Simulation summary

r²SCAN predicts that monoclinic As2 O8 Pb3 in P2_1/c has an elastic stiffness C11 of 108 GPa, an elastic stiffness C12 of 34.6 GPa, an elastic stiffness C13 of 30.0 GPa, an elastic stiffness C22 of 53.3 GPa, an elastic stiffness C23 of 32.0 GPa and an elastic stiffness C33 of 100 GPa.